Computed values

In$_2$Al$_3$N$_3$P$_2$ (space group R3m)
functional: HSE
atomic volume: 15.9 Å³/atom

Cd$_2$MgS$_2$Te (space group I$\bar{4}$m2)
functional: r²SCAN
lowest zone-center optical phonon frequency (negative if imaginary): 39.84 cm-1